Crystal	System	Theory	Remark	Result
reaction of IrH(CO)4 with HI to form IrI(CO)4 and H2 in the gas phase	-	r²SCAN-D4//ωB97X-D3(BJ)	the same calculation in ωB97M-V missed its lab check on transition metals' reaction enthalpies	molar reaction enthalpy ΔrH at T = 298 K -25.6 kJ/mol
gas-phase ligand exchange Nb(N(CH3)2)5 + AlH(CH3)2 → NbH(N(CH3)2)4 + Al(N(CH3)2)(CH3)2	-	r²SCAN-D4//ωB97X-D3(BJ)	not checked against measurements	molar reaction enthalpy ΔrH at T = 298 K -31.4 kJ/mol
metathesis reaction Co(CH2CHCH2)(CO)3 + SiH(CH3)3 → CoH(CO)3 + Si(CH2CHCH2)(CH3)3 in the gas phase	-	PW6B95-D3(BJ)//ωB97X-D3(BJ)	not checked against measurements	molar reaction enthalpy ΔrH at T = 298 K 57.1 kJ/mol
metathesis reaction Nb(CH3)3Cl2 + Zn(C2H5)2 → Nb(C2H5)(CH3)3Cl + Zn(C2H5)Cl in the gas phase	-	PW6B95-D3(BJ)//ωB97X-D3(BJ)	not checked against measurements	molar reaction enthalpy ΔrH at T = 298 K 14.8 kJ/mol
the gas-phase protolysis SnCl2 + HN(CH3)2 → Sn(N(CH3)2)Cl + HCl	-	CCSD(T)//ωB97X-D3(BJ)	-	molar reaction enthalpy ΔrH at T = 298 K 59.6 kJ/mol
gas-phase acac-for-silyl exchange Cu(acac)2 + SiHCl3 → Cu(SiCl3)(acac) + Hacac	Hacac: acetylacetone (enol), acac: acetylacetonate	r²SCAN-D4//ωB97X-D3(BJ)	not checked against measurements	molar reaction enthalpy ΔrH at T = 298 K 98.5 kJ/mol
metathesis reaction MoBr4 + SiH(CH3)3 → MoHBr3 + SiBr(CH3)3 in the gas phase	-	PW6B95-D3(BJ)//ωB97X-D3(BJ)	not checked against measurements	molar reaction enthalpy ΔrH at T = 298 K 14.7 kJ/mol
metathesis reaction MoO2F2 + SiH(CH3)3 → MoH(O)2F + SiF(CH3)3 in the gas phase	-	r²SCAN-D4//ωB97X-D3(BJ)	not checked against measurements	molar reaction enthalpy ΔrH at T = 298 K -16.6 kJ/mol
metathesis reaction ReCl5 + SiH2Cl2 → ReHCl4 + SiHCl3 in the gas phase	-	CCSD(T)//ωB97X-D3(BJ)	not checked against measurements; strong spin-orbit coupling is left out	molar reaction enthalpy ΔrH at T = 298 K -32.1 kJ/mol
metathesis reaction Mo(CH3)Cl4 + Al(CH3)3 → Mo(CH3)2Cl3 + Al(CH3)2Cl in the gas phase	-	ωB97M-V//ωB97X-D3(BJ)	not checked against measurements	molar reaction enthalpy ΔrH at T = 298 K -91.0 kJ/mol; reaction Gibbs energy ΔrG at 100 °C and 1 bar -89.1 kJ/mol; reaction Gibbs energy ΔrG at 200 °C and 1 bar -89.2 kJ/mol; reaction Gibbs energy ΔrG at 300 °C and 1 bar -89.5 kJ/mol; reaction Gibbs energy ΔrG at 400 °C and 1 bar -89.8 kJ/mol
gas-phase abstraction Co(Me-amd)2 + OH → Co(CH3NC(CH2)NCH3)(Me-amd) + H2O	Me-amd: N,N'-dimethylacetamidinate	ωB97M-V//ωB97X-D3(BJ)	this method missed its lab check on transition metals' reaction enthalpies; a ground state's spin is unsure	molar reaction enthalpy ΔrH at T = 298 K -80.1 kJ/mol; reaction Gibbs energy ΔrG at 100 °C and 1 bar -83.5 kJ/mol; reaction Gibbs energy ΔrG at 200 °C and 1 bar -84.9 kJ/mol; reaction Gibbs energy ΔrG at 300 °C and 1 bar -86.3 kJ/mol; reaction Gibbs energy ΔrG at 400 °C and 1 bar -87.8 kJ/mol
gas-phase ligand exchange ScCp2Cl + AlH3 → ScHCpCl + AlH2Cp	-	ωB97M-V//ωB97X-D3(BJ)	not checked against measurements	molar reaction enthalpy ΔrH at T = 298 K 131.0 kJ/mol; reaction Gibbs energy ΔrG at 100 °C and 1 bar 115.8 kJ/mol; reaction Gibbs energy ΔrG at 200 °C and 1 bar 111.7 kJ/mol; reaction Gibbs energy ΔrG at 300 °C and 1 bar 107.6 kJ/mol; reaction Gibbs energy ΔrG at 400 °C and 1 bar 103.4 kJ/mol